DFT results

Compound, Case, Method, Remark, Result
amorphous In2O3, "O atom (bonded to 3 In at 2.06 to 2.25 Å), defect-free, quenched sample 7", HSE06 on r2SCAN geometries, such values missed their lab check; a learned potential made the glass, NQCC C_Q for ¹⁷O 5.31 MHz
amorphous indium-gallium oxide (1:2 In:Ga), "O atom (bonded to 3 Ga; 3.88 Å from the defect) at interstitial H (charge -1; as H on metal; nearest metals Ga at 1.6 Å, Ga at 2.0 Å, Ga at 2.9 Å, Ga at 3.0 Å and In at 3.1 Å)", LAK on r2SCAN geometries, such values missed their lab check; a learned potential made the glass; usually not the lowest form at this charge, NQCC C_Q for ¹⁷O 6.08 MHz
amorphous In-Ga-Zn oxide (In:Ga:Zn = 1:3:6), "O atom (bonded to 1 Ga and 2 Zn at 1.84 to 1.98 Å), defect-free, quenched sample 8", HSE06 on r2SCAN geometries, "such values missed their lab check; a learned potential made the glass; the sign means little, as η is near 1", NQCC C_Q for ¹⁷O -4.62 MHz
amorphous gallium-zinc oxide (5:1 Ga:Zn), "O atom (bonded to 3 Ga; 2.19 Å from the defect) at an O vacancy with one H 2.9 Å away (charge -1; as H on metal; the missing O was bonded to 3 Ga; the metals nearest to the vacant site are Ga at 1.6 Å, Ga at 1.6 Å, Ga at 2.1 Å, Ga at 3.4 Å and Ga at 3.4 Å)", r²SCAN, such values missed their lab check; a learned potential made the glass; metals trap two of the electrons, NQCC C_Q for ¹⁷O 5.12 MHz; quadrupole asymmetry parameter η 0.51
amorphous In-Ga-Zn oxide (In:Ga:Zn = 10:1:1), "O atom (bonded to 4 In; 2.58 Å from the defect) at interstitial H (charge +1; as a hydroxyl; nearest metals In at 2.5 Å, In at 2.6 Å, In at 2.6 Å, In at 2.8 Å and In at 3.1 Å)", HSE06 on r2SCAN geometries, such values missed their lab check; a learned potential made the glass; includes a lasting rearrangement of the glass, NQCC C_Q for ¹⁷O -2.42 MHz
non-crystalline In–Ga–Zn oxide with [In]:[Ga]:[Zn] = 2:1:1, "O atom (bonded to 2 In, 1 Ga and 1 Zn at 1.82 to 2.40 Å), defect-free, melt-quenched sample 8", r²SCAN, such values missed their lab check; a learned potential made the glass, NQCC C_Q for ¹⁷O -3.15 MHz; quadrupole asymmetry parameter η 0.81
amorphous In-Ga oxide (In:Ga = 1:5), "O atom (bonded to 3 Ga; 3.21 Å from the defect) at an O vacancy (charge 0; the missing O was bonded to 3 Ga; nearest metals Ga at 1.4 Å, Ga at 1.8 Å, Ga at 2.2 Å, Ga at 3.4 Å and Ga at 3.4 Å)", HSE06 on r2SCAN geometries, such values missed their lab check; a learned potential made the glass, NQCC C_Q for ¹⁷O 5.45 MHz
amorphous form of Ga2O3, "O atom (bonded to 3 Ga at 1.82 to 1.94 Å) (the higher in coupling of 2 such), defect-free, melt-quenched sample 8", r²SCAN, such values missed their lab check; a learned potential made the glass, NQCC C_Q for ¹⁷O 6.70 MHz; quadrupole asymmetry parameter η 0.25
amorphous gallium-zinc oxide (1:2 Ga:Zn), "O atom (bonded to 1 Ga and 2 Zn; 3.91 Å from the defect) at an O vacancy (charge 0; the missing O was bonded to 1 Ga and 3 Zn; nearest metals Ga at 1.4 Å, Zn at 2.0 Å, Zn at 2.4 Å, Zn at 2.5 Å and Ga at 3.4 Å)", HSE06 on r2SCAN geometries, such values missed their lab check; a learned potential made the glass; includes a lasting rearrangement of the glass, NQCC C_Q for ¹⁷O 5.46 MHz
amorphous In-Ga-Zn oxide (In:Ga:Zn = 5:1:6), "O atom (bonded to 2 In and 2 Zn; 2.75 Å from the defect) at an O vacancy (charge 0; the missing O was bonded to 1 In and 3 Zn; nearest metals In at 1.8 Å, Zn at 1.9 Å, Zn at 2.1 Å, Zn at 2.7 Å and Zn at 3.7 Å)", r²SCAN, such values missed their lab check; a learned potential made the glass, NQCC C_Q for ¹⁷O -1.94 MHz; quadrupole asymmetry parameter η 0.87
non-crystalline In–Ga–Zn oxide with [In]:[Ga]:[Zn] = 2:1:3, "O atom (bonded to 3 In; 2.99 Å from the defect) at an O vacancy with one H 3.7 Å away (charge +1; as H on metal; the missing O was bonded to 3 In and 2 Zn; the metals nearest to the vacant site are Zn at 2.2 Å, In at 2.2 Å, In at 2.3 Å, In at 2.5 Å and Zn at 2.5 Å)", LAK on r2SCAN geometries, such values missed their lab check; a learned potential made the glass, NQCC C_Q for ¹⁷O 4.92 MHz
amorphous In-Zn oxide (In:Zn = 5:1), "O atom (bonded to 4 In; 2.58 Å from the defect) at an O vacancy holding one H (charge +1; as H on metal; the missing O was bonded to 4 In; nearest metals In at 2.0 Å, In at 2.4 Å, In at 2.4 Å, In at 2.9 Å and In at 3.4 Å)", HSE06 on r2SCAN geometries, such values missed their lab check; a learned potential made the glass, NQCC C_Q for ¹⁷O 0.84 MHz
non-crystalline In–Ga–Zn oxide with [In]:[Ga]:[Zn] = 2:3:1, "O atom (bonded to 3 In and 1 Zn; 3.60 Å from the defect) at an O vacancy (charge +2; the missing O was bonded to 2 In and 2 Ga; nearest metals Ga at 2.2 Å, In at 2.4 Å, In at 2.5 Å, Ga at 3.0 Å and Ga at 3.3 Å)", HSE06 on r2SCAN geometries, such values missed their lab check; a learned potential made the glass, NQCC C_Q for ¹⁷O 2.15 MHz
amorphous indium-gallium oxide (3:1 In:Ga), "O atom (bonded to 3 In and 1 Ga at 1.96 to 2.44 Å), defect-free, melt-quenched sample 7", HSE06 on r2SCAN geometries, such values missed their lab check; a learned potential made the glass, NQCC C_Q for ¹⁷O -3.30 MHz
amorphous indium-zinc oxide (2:1 In:Zn), "O atom (bonded to 3 In; 3.69 Å from the defect) at interstitial H (charge -1; as a hydroxyl; nearest metals In at 2.6 Å, In at 2.8 Å, In at 2.8 Å, In at 2.8 Å and In at 3.2 Å)", HSE06 on r2SCAN geometries, "such values missed their lab check; a learned potential made the glass; it may ionize in a larger cell; metals trap two of the electrons, and in HSE06 such forms are almost never as stable as charge +1; includes a lasting rearrangement of the glass", NQCC C_Q for ¹⁷O 5.02 MHz
non-crystalline In–Ga–Zn oxide with [In]:[Ga]:[Zn] = 1:4:1, "O atom (of a hydroxyl; neighbours Ga at 1.93 Å (which has 4 O), Zn at 1.95 Å (4 O); H at 0.981 Å; 0.98 Å from the defect) at an O vacancy holding two H (charge +2; as one H on metal and a hydroxyl; the missing O was bonded to 2 Ga and 1 Zn; nearest metals Ga at 1.9 Å, Ga at 2.2 Å, Zn at 2.6 Å, Ga at 3.0 Å and Ga at 3.6 Å)", HSE06 on r2SCAN geometries, "such values missed their lab check; a learned potential made the glass; the sign means little, as η is near 1", NQCC C_Q for ¹⁷O 5.75 MHz; quadrupole asymmetry parameter η 0.93
non-crystalline In–Ga–Zn oxide with [In]:[Ga]:[Zn] = 3:2:1, "O atom (bonded to 2 In and 1 Ga; 3.13 Å from the defect) at an O vacancy holding one H (charge +1; as H on metal; the missing O was bonded to 2 In and 1 Ga; nearest metals In at 1.9 Å, In at 2.1 Å, Ga at 2.7 Å, Ga at 3.1 Å and Ga at 3.4 Å)", LAK on r2SCAN geometries, such values missed their lab check; a learned potential made the glass, NQCC C_Q for ¹⁷O 3.42 MHz
amorphous In-Ga-Zn oxide (In:Ga:Zn = 3:1:2), "O atom (bonded to 1 In and 2 Ga; to 2 In and 2 Ga without the defect; 3.16 Å from the defect) at an O vacancy with one H 2.3 Å away (charge -1; as H on metal; the missing O was bonded to 3 In and 1 Ga; the metals nearest to the vacant site are Ga at 1.8 Å, In at 2.1 Å, In at 2.3 Å, In at 2.7 Å and Zn at 3.0 Å)", LAK on r2SCAN geometries, "such values missed their lab check; a learned potential made the glass; the structure isn't a minimum in HSE06; it may ionize in a larger cell; metals trap two of the electrons, and in HSE06 such forms are almost never as stable as charge +1", NQCC C_Q for ¹⁷O 3.45 MHz
non-crystalline In–Ga–Zn oxide with [In]:[Ga]:[Zn] = 2:1:2, "O atom (bonded to 1 In, 1 Ga and 1 Zn; 3.19 Å from the defect) at an O vacancy holding one H (charge +1; as H on metal; the missing O was bonded to 2 In and 1 Ga; nearest metals In at 2.0 Å, Ga at 2.0 Å, In at 2.1 Å, Ga at 3.2 Å and Zn at 3.6 Å)", LAK on r2SCAN geometries, "such values missed their lab check; a learned potential made the glass; includes a lasting rearrangement of the glass; the sign means little, as η is near 1", NQCC C_Q for ¹⁷O 4.18 MHz
amorphous gallium-zinc oxide (2:1 Ga:Zn), "O atom (bonded to 3 Ga at 1.85 to 1.89 Å), defect-free, melt-quenched sample 5", r²SCAN, such values missed their lab check; a learned potential made the glass, NQCC C_Q for ¹⁷O 6.27 MHz; quadrupole asymmetry parameter η 0.57
amorphous indium-gallium oxide (1:1 In:Ga), "O atom (bonded to 2 In and 1 Ga; 3.47 Å from the defect) at an O vacancy holding one H (charge -1; as H on metal; the missing O was bonded to 1 In and 2 Ga; nearest metals Ga at 1.7 Å, In at 2.0 Å, Ga at 3.0 Å, Ga at 3.5 Å and Ga at 3.5 Å)", LAK on r2SCAN geometries, "such values missed their lab check; a learned potential made the glass; it may ionize in a larger cell; metals trap two of the electrons, and in HSE06 such forms are almost never as stable as charge +1; includes a lasting rearrangement of the glass", NQCC C_Q for ¹⁷O 5.94 MHz
amorphous indium-zinc oxide (1:5 In:Zn), "O atom (bonded to 3 In and 1 Zn; to 2 In and 1 Zn without the defect; 2.93 Å from the defect) at interstitial H (charge -1; as a hydroxyl; nearest metals Zn at 2.4 Å, Zn at 2.4 Å, In at 2.6 Å, Zn at 2.7 Å and In at 2.9 Å)", LAK on r2SCAN geometries, "such values missed their lab check; a learned potential made the glass; it may ionize in a larger cell; metals trap two of the electrons, and in HSE06 such forms are almost never as stable as charge +1", NQCC C_Q for ¹⁷O 2.79 MHz
amorphous indium-gallium oxide (2:1 In:Ga), "O atom (bonded to 1 In and 2 Ga; to 2 In and 2 Ga without the defect; 2.64 Å from the defect) at an O vacancy holding two H (charge +2; as one H on metal and a hydroxyl; the missing O was bonded to 1 In and 2 Ga; nearest metals Ga at 1.8 Å, Ga at 2.0 Å, In at 2.6 Å, In at 3.3 Å and In at 3.3 Å)", r²SCAN, such values missed their lab check; a learned potential made the glass; includes a lasting rearrangement of the glass, NQCC C_Q for ¹⁷O 4.14 MHz; quadrupole asymmetry parameter η 0.29
non-crystalline In–Ga–Zn oxide with [In]:[Ga]:[Zn] = 3:1:1, "O atom (bonded to 2 In, 1 Ga and 1 Zn; 2.74 Å from the defect) at an O vacancy holding two H (charge 0; as two H on metals; the missing O was bonded to 3 In and 1 Zn; nearest metals In at 2.1 Å, In at 2.1 Å, Zn at 2.3 Å, In at 2.5 Å and Zn at 2.9 Å)", LAK on r2SCAN geometries, such values missed their lab check; a learned potential made the glass, NQCC C_Q for ¹⁷O -2.19 MHz